DFT results

TiHfGe2C4 (space group #156) by r2SCAN+D3(BJ) => lowest zone-centre optic mode frequency (negative when imaginary) 52.54 cm-1, mean clamped-ion dielectric constant 11.31, isotropically averaged refractive index n(λ → ∞) 3.362
Al2B3N5 (space group #119), at 8 GPa by PBEsol => lowest zone-centre optic mode frequency (negative when imaginary) 200.7 cm-1, mean clamped-ion dielectric constant 4.778, isotropically averaged refractive index n(λ → ∞) 2.186, optical birefringence (extraordinary minus ordinary) -0.016
NbS (space group #221) by LDA => lowest zone-centre optic mode frequency (negative when imaginary) -61.71 cm-1
PbAg2SrCl6 (space group #148), at 4.5 GPa by PBEsol => lowest zone-centre optic mode frequency (negative when imaginary) 29.88 cm-1, mean clamped-ion dielectric constant 4.332, isotropically averaged refractive index n(λ → ∞) 2.082, optical birefringence (extraordinary minus ordinary) 0.090
LaRh2Si2P (space group I4/mmm) by r2SCAN => lowest zone-centre optic mode frequency (negative when imaginary) -63.83 cm-1
YSm2Mg (space group #99) by PBEsol => lowest zone-centre optic mode frequency (negative when imaginary) 69.12 cm-1
PdSrSb (space group #187), +1% [1-100] uniaxial strain by PET-OMAD-S (machine-learned potential) => lowest zone-centre optic mode frequency (negative when imaginary) 72.92 cm-1
Pt3W (space group #47) by PBEsol => lowest zone-centre optic mode frequency (negative when imaginary) 86.27 cm-1, electron-phonon coupling strength λ 0.325, mean free path le of conduction electrons at 300 K 9.609 nm